DFT results

triclinic YBiSc2B4O12 (#1)
functional: r2SCAN
bulk modulus B0: 111 GPa

hexagonal Al3Zr12Mg (#187)
functional: r2SCAN
volume per atom: 21.4 Å³ per atom

monoclinic Mg2Cu2PH4Cl7 (#7), ion: Mn2+
functional: r2SCAN+U, scaled to measurement
Mn²⁺ emission energy (r2SCAN+U): 2.25 eV

AgInS2 (R-3m)
functional: HSE06
calculated VBM–CBM gap: 0.91 eV
expt.: AgInS2 (phase not stated): band gap 1.9 eV

Mg16Zn16Te31S (Cmm2), (100) surface
functional: r2SCAN
surface energy: 0.33 J/m²

cubic AcN (#225)
functional: HSE06
calculated minimum direct energy gap: 0.51 eV

cubic WMn2Si (#225)
functional: r2SCAN+rVV10
E_f: -0.17 eV/atom

rhombohedral CuPt7Lu6 (#148), He interstitial defect (He_i)
functional: MS2
remark: in a cell of 14 atoms
interstitial helium binding energy: -1.92 eV
V(host + one He atom) − V(host): 7.2 Å³

hexagonal ZrGa2Se4 (#187)
functional: HSE06
net magnetization: 0.00 μB per atom

orthorhombic TmTe2 (#58)
functional: HSE06
remark: 4f levels left out
calculated VBM–CBM gap: 0.67 eV

tetragonal VAl2CuN4 (#121)
functional: DD-r2SCANH with spin-orbit coupling
calculated VBM–CBM gap: 1.90 eV

monoclinic InZr4N (#10), neutral N vacancy defect (Vac_N), N-rich
functional: r2SCAN
defect formation enthalpy ΔHf: 4.07 eV